First-principles data

r2SCAN+rVV10 with HSE06 band edges predicts that Pt (111) on top of Nb<sub>2</sub>O<sub>5</sub> (111) (B-type pentoxide structure) has an electron Schottky barrier of 1.22 eV.

r2SCAN with HSE06 band edges predicts that a TiSi<sub>2</sub> contact on Ge (111) has an electron Schottky barrier of 0.61 eV and a hole Schottky barrier of 0.04 eV.

r2SCAN with HSE06 band edges predicts that a ZrMo<sub>2</sub> contact on AlN (0001) (remark: this method failed its lab check) has an electron Schottky barrier of 2.93 eV and a hole Schottky barrier of 2.68 eV.

r2SCAN+rVV10 with HSE06 band edges gives Ir(111) on LaScO3(001) (orthorhombic perovskite structure) an electron Schottky barrier of 2.92 eV.

r2SCAN with HSE06 band edges predicts that Ta3B4 on GaN(10-10) (remark: this method failed its lab check) has an electron Schottky barrier of 0.85 eV and a hole Schottky barrier of 2.30 eV.

r2SCAN with hybrid band edges predicts that amorphous Ge<sub>x</sub>Zr<sub>1−x</sub>O<sub>2</sub> (x = 0.6) on a GaN substrate (remark: a learned potential made the glass; this method failed a lab check: barrier for electrons) has a conduction band offset (Ge<sub>0.6</sub>Zr<sub>0.4</sub>O<sub>2</sub> minus GaN) of 1.513 eV.

r2SCAN with HSE06 band edges predicts that a NiSi contact on Si (001), with interfacial Er (remark: this method failed its lab check; 4f levels left out) has an electron Schottky barrier of 0.38 eV and a hole Schottky barrier of 0.73 eV.

r2SCAN+rVV10 with HSE06 band edges gives HfIr<sub>3</sub> (110)/MgAl<sub>2</sub>O<sub>4</sub> (110) (remark: this method failed a lab check: a barrier's change between two metals on one substrate) an electron Schottky barrier of 3.43 eV and a hole Schottky barrier of 3.84 eV.

r2SCAN+rVV10 with HSE06 band edges gives Im-3m W(110) on R-3m KTbS2(0001) (remark: this method failed a lab check: a barrier's change between two metals on one substrate; 4f levels left out) an electron Schottky barrier of 2.89 eV and a hole Schottky barrier of 0.26 eV.

r2SCAN with hybrid band edges predicts that amorphous Ba<sub>0.8</sub>Al<sub>0.2</sub>O<sub>1.1</sub> on a 4H-SiC substrate (remark: a learned potential made the glass; this method failed a lab check: barrier for electrons) has a conduction band offset (Ba<sub>0.8</sub>Al<sub>0.2</sub>O<sub>1.1</sub> minus 4H-SiC) of 0.288 eV.

r2SCAN with HSE06 band edges predicts that a Zr<sub>2</sub>Si contact on c-BN (110) (remark: this method failed its lab check) has an electron Schottky barrier of 3.50 eV and a hole Schottky barrier of 2.29 eV.

r2SCAN with HSE06 band edges gives a Pt<sub>3</sub>Si contact on AlGaN<sub>2</sub> (10-10) (remark: this method failed its lab check) an electron Schottky barrier of 1.85 eV and a hole Schottky barrier of 2.34 eV.

r2SCAN+rVV10 with HSE06 band edges gives W (110) on top of CaF<sub>2</sub> (110) (fluorite structure) an electron Schottky barrier of 3.44 eV.

r2SCAN+rVV10 with HSE06 band edges predicts that Mo<sub>2</sub>N (001)/PtS (101) (remark: this method failed a lab check: a barrier's change between two metals on one substrate) has an electron Schottky barrier of 0.93 eV and a hole Schottky barrier of 0.63 eV.

r2SCAN+rVV10 with HSE06 band edges gives VB<sub>2</sub> (10-11)/CuGaS<sub>2</sub> (101) (remark: this method failed a lab check: a barrier's change between two metals on one substrate) an electron Schottky barrier of 1.18 eV and a hole Schottky barrier of 1.01 eV.

r2SCAN+rVV10 with HSE06 band edges predicts that As (0001)/SrTiO<sub>3</sub> (100) (remark: this method failed a lab check: a barrier's change between two metals on one substrate) has an electron Schottky barrier of 0.92 eV and a hole Schottky barrier of 2.41 eV.

r2SCAN with HSE06 band edges predicts that a VNi<sub>2</sub> contact on AlN (000-1) (remark: this method failed its lab check) has an electron Schottky barrier of 2.21 eV and a hole Schottky barrier of 3.39 eV.

r2SCAN+rVV10 with HSE06 band edges predicts that CuAu (101) on top of Ga<sub>2</sub>O<sub>3</sub> (0001) (corundum structure) has an electron Schottky barrier of 1.93 eV.

r2SCAN with HSE06 band edges predicts that a Pt<sub>2</sub>Si contact on Si (111), with interfacial In (remark: this method failed its lab check) has an electron Schottky barrier of 0.66 eV and a hole Schottky barrier of 0.46 eV.

r2SCAN with HSE06 band edges gives Ni3Ge on H-terminated diamond(110) (remark: this method failed its lab check) an electron Schottky barrier of 4.88 eV and a hole Schottky barrier of 0.41 eV.

r2SCAN with HSE06 band edges gives a Hf<sub>3</sub>Si<sub>2</sub> contact on InAs (001) (remark: this method failed a lab check: a barrier's change between two contacts on one III–V crystal; this method failed a lab check: a barrier's change between two nitrides or other such compounds on Si or Ge) an electron Schottky barrier of -0.38 eV and a hole Schottky barrier of 0.63 eV.

r2SCAN with HSE06 band edges predicts that an Er<sub>3</sub>Si<sub>5</sub> contact on AlAs (110) (remark: this method failed a lab check: a barrier's change between two contacts on one III–V crystal; this method failed a lab check: a barrier's change between two nitrides or other such compounds on Si or Ge; 4f levels left out) has an electron Schottky barrier of 0.64 eV and a hole Schottky barrier of 1.35 eV.

r2SCAN+rVV10 with HSE06 band edges gives Au (001) on top of Si<sub>3</sub>N<sub>4</sub> (0001) (α-silicon nitride structure) an electron Schottky barrier of 4.25 eV.

r2SCAN with hybrid band edges predicts that amorphous La0.6Mg0.4O1.3 on 4H-SiC (remark: a learned potential made the glass; this method failed a lab check: barrier for electrons) has a conduction band offset (La<sub>0.6</sub>Mg<sub>0.4</sub>O<sub>1.3</sub> minus 4H-SiC) of 0.122 eV.

r2SCAN+rVV10 with HSE06 band edges gives Mo<sub>5</sub>Si<sub>3</sub> (100)/OsSi (100) (remark: this method failed a lab check: a barrier's change between two metals on one substrate) an electron Schottky barrier of 0.71 eV and a hole Schottky barrier of 0.09 eV.

r2SCAN with HSE06 band edges predicts that Pt2Si on InAs(001) (remark: this method failed a lab check: a barrier's change between two contacts on one III–V crystal; this method failed a lab check: a barrier's change between two nitrides or other such compounds on Si or Ge) has an electron Schottky barrier of -0.20 eV and a hole Schottky barrier of 0.45 eV.

r²SCAN predicts that interfacial Cl interstitial, Sc<sub>3</sub>Si<sub>5</sub>(11-20) on Si(001) (impurity sheet density 1.12×10¹⁴ cm⁻²) (remark: another sort of site lies lower; a lone dopant may differ; an idealized interface; this method failed its lab check) has an electron injection barrier at the contact of 0.12 eV and a p-type Schottky barrier height of 0.65 eV.

r2SCAN with HSE06 band edges predicts that YNi on Ge(001) (remark: this method failed its lab check) has an electron Schottky barrier of 0.33 eV and a hole Schottky barrier of 0.32 eV.

r2SCAN with HSE06 band edges predicts that a Ti<sub>5</sub>Ge<sub>3</sub> contact on 6H-SiC (0001) (remark: this method failed its lab check) has an electron Schottky barrier of 0.63 eV and a hole Schottky barrier of 2.28 eV.

r2SCAN+rVV10 with HSE06 band edges predicts that CuAl (10-1)/Cs<sub>2</sub>S<sub>3</sub> (110) (remark: this method failed a lab check: a barrier's change between two metals on one substrate) has an electron Schottky barrier of 1.87 eV and a hole Schottky barrier of 0.54 eV.

r2SCAN with HSE06 band edges predicts that a TaPt<sub>2</sub> contact on Si (001) (remark: this method failed its lab check) has an electron Schottky barrier of 0.62 eV and a hole Schottky barrier of 0.50 eV.

r2SCAN+rVV10 with HSE06 band edges predicts that WS<sub>2</sub> monolayer contacted by AuIn<sub>2</sub> (111) (remark: this method failed a lab check: a barrier's change between two contacts, against spectra) has an electron Schottky barrier of 0.548 eV and a hole Schottky barrier of 1.519 eV.